Calculated properties

compound	case	theory	remark	rhodium 3d5/2 electron binding energy below the Fermi level after calibration against a single experimental peak [eV]	rhodium 3d5/2 core-electron binding energy shift (ΔCEBE) from the same level in the substrate [eV]
uncovered (111) face of rhodium	surface Rh atom (bonded to H and 9 Rh; level with the adsorbate-free surface's top heavy atom; one of 4 alike) beside reacted Si2H6 (split into H2Si2 (on Rh) and 4 × H (on Rh)), coverage 1.01 × 10¹⁴ cm⁻²	RPBE ΔSCF on r2SCAN+rVV10 geometries	its lab check passed, but had no case like this; other products may be lower	306.77	-0.45